Computed values

| compound | system | theory | remark | orders of magnitude by which uptake on Ru(0001) is faster than on SiOCH at 150 °C |
|---|---|---|---|---|
| clean Ru(0001) vs. SiOCH modelled as methylated a-SiO2 with 2.8 Si-CH3/nm² and 1.4 OH/nm² | initial uptake of tricarbonyl(trimethylenemethane)ruthenium after the inhibitor benzotriazole (100 Pa; a layer with a one-molecule gap in each cell wherever it stays), precursor at 10 Pa | transition-state theory on optB88-vdW//r2SCAN+rVV10 (no better than guessing on published processes) | r2SCAN+rVV10 missed its lab check on sticking probabilities; first steps on ideal surfaces, not a film's selectivity; one patch of a glass that a learned potential made; the slab may have a lower form; this approach missed its lab check on selectivity; uptake on Ru(0001) may be too high; uptake on SiOCH may be too low | 8.2 |